Simulation summary

bcc Mo(110) roughened by 0.5 monolayer of its own atoms on random lattice sites and then with 3.6 Cl atoms per nm², deposited at random and annealed, mean of 2 samples, 112 Å² surface cell by r²SCAN + Boltzmann transport (remark: this method missed its lab check) => diffuseness 1 - p of electron scattering (share of drift momentum lost, 0 if specular) 0.784, added resistivity times thickness per surface of a thick film (averaged over current directions) 8.26 μΩ cm nm, added resistivity times thickness per surface of a thick film (current along [001]) 9.90 μΩ cm nm, added resistivity times thickness per surface of a thick film (current along [1-10]) 6.62 μΩ cm nm